Calculated properties

| compound | symmetry | method | cell volume per atom [A^3/atom] |
|---|---|---|---|
| titanium iron silicide Ti3Fe8Si | R3m | r2SCAN | 13 |
| Sc2HfNi4Ge4 | Immm | r2SCAN | 15 |
| intermetallic Y7Co6Sn23 | P-3m1 | r2SCAN | 22 |
| Tl2Hf(BO3)2 | R-3m | r2SCAN+rVV10 | 14 |